DFT results

- ZnCaSi (space group No. 194), neutral vacant silicon site, 24-atom cell, chemical potentials of the pure elements: PET-OMAD-S (machine-learned potential) formation energy 2.0 eV
- Tl2SeBr6 (space group No. 87), neutral selenium-on-bromine antisite defect (site 1 of 2), 36-atom cell, chemical potentials of the pure elements: r²SCAN+rVV10 formation energy 2.1 eV